## WCoNi2Si5 in P3m1
r2SCAN results
E_f: -0.2 eV/atom

## Ti3MnCr4 in Im-3m
MACE-MPA-0 (machine-learned potential) results
compression modulus: 133 GPa

## FrSnTe3 in P-1
HSE06 results
remark: doubtful
electron band mass: 0.78 mₑ

## MgCoB in P4/nmm
PBEsol results
remark: without LO-TO splitting
ω_max(Γ): 549 1/cm

## Li-aegirine (LiFeSi2O6) in C2/c, (110) surface, 12.6 Å film
PBEsol results
remark: not the ground state
net spin moment: 0.5 μ_B/atom

## (100) UVC2 surface in Pnma, 8.3 Å film
PBEsol results
net spin moment: 0.2 μ_B/atom

## (100) Cs2ZnSnTe4 surface in I-42m, 9.0 Å film
HSE12s+SOC results
CBM depth below vacuum: 3.5 eV

## Zr2Ru3In in P4/mmm, Au substituting for Ru (next to 6 Ru and 8 Zr), 1 in 12
optB88-vdW results
density of electronic states g(E) within roughly 0.4 eV on either side of the Fermi level: 0.369 states/eV per atom

## HgGeS in P3m1, (11-20) surface, 7.1 Å film
r2SCAN results
surface formation energy: 0.2 J/m²

## ZrTi2PdO in I4/mcm, substitutional nitrogen on the oxygen site (N_O), 1 in 6
PBEsol results
substitution energy E_sub: 1.4 eV

## (11-20) NaDySe2 surface in R-3m, 4.1 Å film
PBEsol results
CBM depth below vacuum: 4.8 eV

## VBr2I in Cmcm
mTASK results
density of electronic states g(E) within roughly 0.4 eV on either side of the Fermi level: 0.317 states/eV per atom
spin polarization P close to the Fermi level: 99.26 %
largest on-site spin moment: 2.237 μB

## (100) In2AlNP2 surface in Imm2, 9.4 Å film
HSEsol results
ionization potential (IP): 5.5 eV

## MgRh2PdB in P2/m, substitutional gold on the palladium site (Au_Pd), 1 in 6
r2SCAN+SOC results
remark: doubtful: it includes the strain energy of another functional's geometry
substitution energy E_sub: 0.3 eV

## FrLiPo in P4/nmm, neutral copper at an interstitial site (Cu_i), 24-atom cell
MS-PBEl results
net spin magnetization integrated over the cell: 0.927 μB
largest on-site spin moment: 0.225 μB

## (100) CuAuSn surface in I4/mmm, 6.1 Å film
r2SCAN+SOC results
remark: doubtful: the k-mesh, or the interpolation on it, may be too coarse
electron work function: 4.6 eV

## In7AlP4As4 in Pm
r2SCAN results
E_f: -0.4 eV/atom

## (100) La4GaSb surface in C2/c, 12.3 Å film
PBEsol results
calculated band gap Eg: 0.0 eV

## Ba8Sb3AsH4 in I4mm
PET-MAD-S 1.6 (machine-learned potential) results
E_f: -1.1 eV/atom

## Mn2AlSi, (100)-oriented slab, about 8 Å thick (on the ordered crystal's own axes), with Zn for the outermost Al
r2SCAN results
remark: doubtful
electron work function: 4.6 eV

## UAgCu4 in F-43m, substitutional indium on the silver site (In_Ag), 12.5% In
PBEsol results
remark: not the ground state
cell parameter a: 7.056 Å
⟨d⟩ from the doped site to its 16 NNs: 2.983 Å
relative change in mean atomic volume: 0.933 %

## LaYZnAl in F-43m, substitutional zirconium on the lanthanum site (Zr_La), 1 in 8
r2SCAN results
cell parameter a: 7.338 Å
⟨d⟩ from the doped site to its 8 NNs: 2.983 Å
relative change in mean atomic volume: -2.464 %

## LiAgAl2S4 in I-4, substitutional antimony on the sulfur site (Sb_S), 1 in 16
SOGGA results
net spin magnetization integrated over the cell: 0.998 μB
largest on-site spin moment: 0.244 μB

## InAl3PSb3 in Pmm2, neutral missing antimony atom (v_Sb) (site 3 of 3), 32-atom cell
SCAN+rVV10 results
net spin magnetization integrated over the cell: 0.998 μB
largest on-site spin moment: 0.073 μB